DFT results

LAK on r²SCAN geometries gives an O atom (bonded to 3 In and 1 Ga; 2.87 Å from the defect) at an O vacancy holding one H (charge -1; as H on metal; the missing O was bonded to 3 In and 1 Ga; nearest metals In at 1.9 Å, Ga at 2.1 Å, In at 2.1 Å, In at 2.6 Å and In at 3.3 Å) in a-InGaO (In:Ga = 2:1) (remark: such values missed their lab check; a learned potential made the glass; the structure isn't a minimum in HSE06; it may ionize in a larger cell; metals trap two of the electrons, and in HSE06 such forms are almost never as stable as charge +1) a nuclear quadrupole coupling constant C_Q of ¹⁷O of -3.09 MHz.

r2SCAN predicts that an O atom (bonded to 1 In and 2 Ga; to 1 In and 3 Ga without the defect; 2.09 Å from the defect) at an O vacancy (charge +2; the missing O was bonded to 1 In and 2 Ga; nearest metals Ga at 2.1 Å, In at 2.1 Å, Ga at 2.2 Å, Ga at 2.6 Å and Ga at 3.4 Å) in a-InGaO (In:Ga = 1:2) (remark: such values missed their lab check; a learned potential made the glass) has a nuclear quadrupole coupling constant C_Q of ¹⁷O of 5.69 MHz and an EFG asymmetry parameter η of 0.38.

HSE06 on r²SCAN geometries predicts that an O atom (bonded to 2 In and 1 Ga; 3.92 Å from the defect) at interstitial H (charge -1; as a hydroxyl; nearest metals In at 2.5 Å, In at 2.5 Å, In at 2.8 Å, In at 3.0 Å and In at 3.3 Å) in amorphous In-Ga oxide (In:Ga = 3:1) (remark: such values missed their lab check; a learned potential made the glass; it may ionize in a larger cell; metals trap two of the electrons, and in HSE06 such forms are almost never as stable as charge +1; includes a lasting rearrangement of the glass) has a nuclear quadrupole coupling constant C_Q of ¹⁷O of 4.76 MHz.

r2SCAN predicts that an O atom (bonded to 3 Ga; 3.78 Å from the defect) at an O vacancy holding two H (charge +2; as one H on metal and a hydroxyl; the missing O was bonded to 3 In and 1 Ga; nearest metals In at 2.0 Å, In at 2.2 Å, Ga at 2.4 Å, In at 2.8 Å and In at 3.8 Å) in amorphous In-Ga oxide (In:Ga = 1:1) (remark: such values missed their lab check; a learned potential made the glass) has a nuclear quadrupole coupling constant C_Q of ¹⁷O of 5.30 MHz and an EFG asymmetry parameter η of 0.64.

LAK on r²SCAN geometries predicts that an O atom (of a hydroxyl; neighbours Ga at 1.89 Å (which has 4 O), In at 2.14 Å (4 O); H at 0.990 Å; 0.99 Å from the defect) at an O vacancy holding two H (charge +2; as one H on metal and a hydroxyl; the missing O was bonded to 1 In and 2 Ga; nearest metals Ga at 1.8 Å, In at 2.2 Å, Ga at 2.5 Å, Ga at 3.4 Å and Ga at 3.8 Å) in amorphous In-Ga-Zn-O (In:Ga:Zn = 2:3:1) (remark: such values missed their lab check; a learned potential made the glass) has a nuclear quadrupole coupling constant C_Q of ¹⁷O of 5.81 MHz and an EFG asymmetry parameter η of 0.74.

r2SCAN gives an O atom (bonded to 3 In and 1 Ga; 3.57 Å from the defect) at interstitial H (charge +1; as a hydroxyl; nearest metals Zn at 2.3 Å, Ga at 2.4 Å, In at 2.6 Å, Ga at 3.0 Å and In at 3.0 Å) in amorphous In-Ga-Zn-O (In:Ga:Zn = 3:2:1) (remark: such values missed their lab check; a learned potential made the glass) a nuclear quadrupole coupling constant C_Q of ¹⁷O of 1.93 MHz and an EFG asymmetry parameter η of 0.72.

HSE06 on r²SCAN geometries predicts that an O atom (bonded to 1 Ga and 2 Zn; 3.77 Å from the defect) at interstitial H (charge +1; as a hydroxyl; nearest metals Ga at 2.5 Å, Zn at 2.6 Å, Ga at 3.2 Å, Zn at 3.3 Å and Ga at 3.3 Å) in a-GaZnO (Ga:Zn = 2:1) (remark: such values missed their lab check; a learned potential made the glass; includes a lasting rearrangement of the glass) has a nuclear quadrupole coupling constant C_Q of ¹⁷O of 5.12 MHz.

HSE06 on r²SCAN geometries gives an O atom (bonded to 3 In and 1 Zn; 3.00 Å from the defect) at an O vacancy (charge +2; the missing O was bonded to 1 In, 1 Ga and 2 Zn; nearest metals Ga at 2.1 Å, Zn at 2.4 Å, In at 2.6 Å, Zn at 2.8 Å and In at 3.1 Å) in amorphous In-Ga-Zn-O (In:Ga:Zn = 2:1:2) (remark: such values missed their lab check; a learned potential made the glass; includes a lasting rearrangement of the glass) a nuclear quadrupole coupling constant C_Q of ¹⁷O of 4.04 MHz.

r2SCAN predicts that an O atom (neighbours Zn at 1.89 Å (which has 3 O), Zn at 1.96 Å (4 O), Zn at 2.00 Å (4 O), Zn at 2.04 Å (4 O); 2.74 Å from the defect) at an O vacancy (charge +2; the missing O was bonded to 1 In and 3 Zn; nearest metals Zn at 2.0 Å, Zn at 2.5 Å, In at 2.5 Å, Zn at 2.9 Å and Zn at 3.2 Å) in InGaZnO$_{4}$ in a low-density amorphous state at 4.75 g/cm³ (remark: such values missed their lab check; a learned potential made the glass) has a nuclear quadrupole coupling constant C_Q of ¹⁷O of 2.31 MHz and an EFG asymmetry parameter η of 0.48.

r²SCAN with semicore states gives an O atom (bonded to 3 Ga at 1.83 to 2.30 Å) in a-InGaO (In:Ga = 1:5) (defect-free, quenched sample 6) (remark: such values missed their lab check; a learned potential made the glass) a nuclear quadrupole coupling constant C_Q of ¹⁷O of 5.57 MHz.

HSE06 on r²SCAN geometries predicts that an O atom (neighbours Ga at 1.84 Å (which has 3 O), Ga at 1.90 Å (4 O), Zn at 1.96 Å (4 O); 2.84 Å from the defect) at an O vacancy holding one H (charge +1; as H on metal; the missing O was bonded to 1 Ga and 3 Zn; nearest metals Ga at 1.9 Å, Zn at 2.1 Å, Zn at 2.7 Å, Ga at 2.8 Å and Zn at 3.1 Å) in a-GaZnO (Ga:Zn = 1:1) (remark: such values missed their lab check; a learned potential made the glass) has a nuclear quadrupole coupling constant C_Q of ¹⁷O of 6.01 MHz and an EFG asymmetry parameter η of 0.53.

r²SCAN with semicore states gives an O atom (bonded to 2 In and 1 Zn at 1.85 to 2.23 Å) in amorphous In-Ga-Zn-O (In:Ga:Zn = 4:1:1) (defect-free, quenched sample 7) (remark: such values missed their lab check; a learned potential made the glass) a nuclear quadrupole coupling constant C_Q of ¹⁷O of 4.11 MHz.

HSE06 on r²SCAN geometries predicts that an O atom (bonded to 1 In, 1 Ga and 2 Zn; 2.77 Å from the defect) at an O vacancy holding one H (charge +1; as H on metal; the missing O was bonded to 3 Ga; nearest metals Ga at 1.8 Å, Ga at 1.8 Å, Ga at 3.3 Å, Ga at 3.4 Å and Ga at 3.4 Å) in amorphous In-Ga-Zn-O (In:Ga:Zn = 1:3:2) (remark: such values missed their lab check; a learned potential made the glass; the sign means little, as η is near 1) has a nuclear quadrupole coupling constant C_Q of ¹⁷O of -2.45 MHz.

LAK on r²SCAN geometries gives an O atom (neighbours Ga at 1.94 Å (which has 4 O), Zn at 2.00 Å (4 O), Zn at 2.02 Å (3 O), Zn at 2.04 Å (4 O); 2.5 Å from the defect) at an O vacancy (charge 0; the missing O was bonded to 2 In and 2 Zn; nearest metals Zn at 1.6 Å, In at 1.9 Å, In at 2.4 Å, Zn at 2.6 Å and Ga at 3.3 Å) in amorphous In-Ga-Zn oxide (In:Ga:Zn = 1:1:2) (remark: such values missed their lab check; a learned potential made the glass) a nuclear quadrupole coupling constant C_Q of ¹⁷O of 2.37 MHz and an EFG asymmetry parameter η of 0.81.

r²SCAN with semicore states gives an O atom (bonded to 2 In and 2 Zn at 1.93 to 2.21 Å) in amorphous In-Ga-Zn-O (In:Ga:Zn = 5:1:6) (defect-free, quenched sample 5) (remark: such values missed their lab check; a learned potential made the glass) a nuclear quadrupole coupling constant C_Q of ¹⁷O of 1.39 MHz.

r2SCAN gives an O atom (bonded to 3 Ga; 2.88 Å from the defect) at interstitial H (charge +1; as a hydroxyl; nearest metals Ga at 2.3 Å, Ga at 2.6 Å, Ga at 2.7 Å, Ga at 2.7 Å and Ga at 2.9 Å) in amorphous Ga2O3 (remark: such values missed their lab check; a learned potential made the glass) a nuclear quadrupole coupling constant C_Q of ¹⁷O of 6.02 MHz and an EFG asymmetry parameter η of 0.23.